RPBE run on CoW2B2 (No. 71) (remark: not checked against measurements) finished: square of the intraband plasma energy along the a axis = 16.8 eV², (ħω_p,b)² = 23.3 eV², ħ²ω_p² (Drude, E ∥ c) = 12.8 eV²
r2SCAN + spin-orbit coupling run on PtCd (P4/mmm) (remark: not checked against measurements) finished: square of the intraband plasma energy along the a axis = 41.3 eV², ħ²ω_p² (Drude, E ∥ c) = 60.6 eV²
DFT-r2SCAN run on B2 AlNi (No. 221) (remark: not checked against measurements) finished: squared free-carrier (Drude) plasma energy = 53.2 eV²
DFT-r2SCAN run on C40 VSi2 (remark: not checked against measurements) finished: square of the intraband plasma energy along the a axis = 5.74 eV², ħ²ω_p² (Drude, E ∥ c) = 12.4 eV²
DFT-r2SCAN run on NiAs-type BiPt (remark: not checked against measurements) finished: square of the intraband plasma energy along the a axis = 56.6 eV², ħ²ω_p² (Drude, E ∥ c) = 42.4 eV²
RPBE run on GaCu2Sr (No. 166) (remark: not checked against measurements) finished: square of the intraband plasma energy along the a axis = 44.9 eV², ħ²ω_p² (Drude, E ∥ c) = 8.28 eV²
DFT-PBEsol run on CuPt7 (No. 225) (remark: not checked against measurements) finished: squared free-carrier (Drude) plasma energy = 54.8 eV²
r2SCAN + spin-orbit coupling run on B2 AlRh (No. 221) (remark: not checked against measurements) finished: squared free-carrier (Drude) plasma energy = 24.3 eV²
RPBE run on hcp Re (remark: not checked against measurements; the lattice has imaginary phonons at 295 K in one or more functionals) finished: square of the intraband plasma energy along the a axis = 45.2 eV², ħ²ω_p² (Drude, E ∥ c) = 72.0 eV²
DFT-PBEsol run on LuPdIn (P-62m) (remark: not checked against measurements) finished: square of the intraband plasma energy along the a axis = 10.0 eV², ħ²ω_p² (Drude, E ∥ c) = 28.1 eV²
DFT-PBEsol run on Zr4Al3 (P6/mmm) (remark: not checked against measurements) finished: square of the intraband plasma energy along the a axis = 11.5 eV², ħ²ω_p² (Drude, E ∥ c) = 25.5 eV²
DFT-PBEsol run on Al3Os2 (No. 139) (remark: not checked against measurements) finished: square of the intraband plasma energy along the a axis = 25.9 eV², ħ²ω_p² (Drude, E ∥ c) = 6.41 eV²
RPBE run on RhMg2 (No. 139) (remark: not checked against measurements) finished: square of the intraband plasma energy along the a axis = 23.5 eV², ħ²ω_p² (Drude, E ∥ c) = 36.3 eV²
DFT-r2SCAN run on rock-salt TiC (No. 225) (remark: not checked against measurements) finished: squared free-carrier (Drude) plasma energy = 14.6 eV²
r2SCAN + spin-orbit coupling run on Ru2YSi2 (No. 139) (remark: not checked against measurements) finished: square of the intraband plasma energy along the a axis = 17.7 eV², ħ²ω_p² (Drude, E ∥ c) = 29.8 eV²
RPBE run on Cu2CaGe2 (No. 139) (remark: not checked against measurements) finished: square of the intraband plasma energy along the a axis = 26.4 eV², ħ²ω_p² (Drude, E ∥ c) = 47.2 eV²
RPBE run on Cu (Fm-3m) (remark: not checked against measurements) finished: squared free-carrier (Drude) plasma energy = 76.5 eV²
r2SCAN + spin-orbit coupling run on epsilon-InNi (No. 191) (remark: not checked against measurements) finished: square of the intraband plasma energy along the a axis = 8.53 eV², ħ²ω_p² (Drude, E ∥ c) = 61.0 eV²
DFT-r2SCAN run on BeRh (No. 221) (remark: not checked against measurements) finished: squared free-carrier (Drude) plasma energy = 77.6 eV²
DFT-r2SCAN run on Pd5Ca (No. 191) (remark: not checked against measurements) finished: square of the intraband plasma energy along the a axis = 21.3 eV², ħ²ω_p² (Drude, E ∥ c) = 33.1 eV²
DFT-r2SCAN run on Zn2AuAg (No. 225) (remark: not checked against measurements) finished: squared free-carrier (Drude) plasma energy = 86.4 eV²
RPBE run on LiIrGa2 (Fm-3m) (remark: not checked against measurements) finished: squared free-carrier (Drude) plasma energy = 50.9 eV²
DFT-r2SCAN run on bcc Li (remark: not checked against measurements) finished: squared free-carrier (Drude) plasma energy = 48.4 eV²
DFT-PBEsol run on D011 NiAl3 (remark: not checked against measurements) finished: square of the intraband plasma energy along the a axis = 21.5 eV², (ħω_p,b)² = 29.6 eV², ħ²ω_p² (Drude, E ∥ c) = 22.3 eV²
DFT-r2SCAN run on Ni2Si (Pnma) (remark: not checked against measurements) finished: square of the intraband plasma energy along the a axis = 19.9 eV², (ħω_p,b)² = 20.5 eV², ħ²ω_p² (Drude, E ∥ c) = 17.8 eV²
DFT-PBEsol run on CuBe2 (Fd-3m) (remark: not checked against measurements) finished: squared free-carrier (Drude) plasma energy = 33.0 eV²
r2SCAN + spin-orbit coupling run on Zr2Al (I4/mcm) (remark: not checked against measurements) finished: square of the intraband plasma energy along the a axis = 11.4 eV², ħ²ω_p² (Drude, E ∥ c) = 19.7 eV²
DFT-r2SCAN run on L10 GaTi (No. 123) (remark: not checked against measurements) finished: square of the intraband plasma energy along the a axis = 28.6 eV², ħ²ω_p² (Drude, E ∥ c) = 19.5 eV²
r2SCAN + spin-orbit coupling run on Hf2Si (No. 140) (remark: not checked against measurements) finished: square of the intraband plasma energy along the a axis = 7.59 eV², ħ²ω_p² (Drude, E ∥ c) = 21.2 eV²
DFT-r2SCAN run on CaAl4 (No. 139) (remark: not checked against measurements) finished: square of the intraband plasma energy along the a axis = 28.2 eV², ħ²ω_p² (Drude, E ∥ c) = 9.06 eV²
DFT-r2SCAN run on bcc Ta (remark: not checked against measurements) finished: squared free-carrier (Drude) plasma energy = 78.6 eV²
RPBE run on Ti2SnC MAX phase (P63/mmc) (remark: not checked against measurements) finished: square of the intraband plasma energy along the a axis = 23.8 eV², ħ²ω_p² (Drude, E ∥ c) = 9.28 eV²